DFT results

1. perovskite phase of KNbO₃, pseudomorphic (001) layer, equibiaxial strain -3%, crystal symmetry P4mm, pseudocubic axis convention a ≤ b: PBEsol on r2SCAN+rVV10 geometries (remark: not checked against measurements) average potassium Born charge along a 1.15 e, bb component of the Born effective charge tensor averaged over K sites 1.15 e, avg. K Born effective charge (BEC, cc component) 1.22 e, average niobium Born charge along a 8.80 e, bb component of the Born effective charge tensor averaged over Nb sites 8.80 e, avg. Nb Born effective charge (BEC, cc component) 5.83 e
2. perovskite KTaO3, (001) film at +3% biaxial strain, space group Amm2, pseudocubic axes a ≤ b: PBEsol on r2SCAN+rVV10 geometries (remark: not checked against measurements) average potassium Born charge along a 1.18 e, bb component of the Born effective charge tensor averaged over K sites 1.18 e, avg. K Born effective charge (BEC, cc component) 1.16 e, average tantalum Born charge along a 7.13 e, bb component of the Born effective charge tensor averaged over Ta sites 7.13 e, avg. Ta Born effective charge (BEC, cc component) 8.29 e